compound; symmetry; case; functional; remark; result
baddeleyite-type HfO₂; -; Ti_Hf-Sr_Hf complex, charge -1, spin 1/2, about C1 symmetry, nucleus: Ti with 6 O at 1.84 to 2.17 Å, part of the defect, 2.85 Å from the atom with the most spin; DD-PBE0 on HSE06 geometries; "transition-metal guests' couplings missed their lab check; this charge is never the stable one"; "⁴⁷Ti isotropic hyperfine coupling constant 2.15 MHz; axial component of the ⁴⁷Ti hyperfine tensor, (A∥ − a_iso)/2 -0.17 MHz"
zircon-type HfSiO₄; -; V_O-Ti_Hf complex, charge -1, spin 1/2, about Cs symmetry, nucleus: Ti with 7 O at 2.11 to 2.27 Å, part of the defect and with the most spin; DD-PBE0 on HSE06 geometries; "transition-metal guests' couplings missed their lab check; much of the isotropic part may be the PAW potential's error; the orbital term is left out, and may be large"; ⁴⁷Ti isotropic hyperfine coupling constant 46.8 MHz
rutile TiO2; P42/mnm; Mg on Ti's site next to a vacancy of O, charge +1, spin 1/2, about C1 symmetry, nucleus: Ti with 6 O at 1.82 to 2.24 Å, 2.24 Å from the atom with the most spin; hybrid DFT (HSE06); this charge is never the stable one; "⁴⁷Ti isotropic hyperfine coupling constant 2.06 MHz; axial component of the ⁴⁷Ti hyperfine tensor, (A∥ − a_iso)/2 -0.09 MHz; e²qQ/h of ⁴⁷Ti -23.1 MHz; nuclear quadrupole coupling asymmetry η 0.86; site spin magnetisation (Voronoi-cell integration) -0.013 electrons; s-orbital spin population in the atom's PAW sphere -0.001 electrons"